First-principles data

BaAu2 (P6/mmm), (11-22) surface by r2SCAN meta-GGA → work function 2.74 eV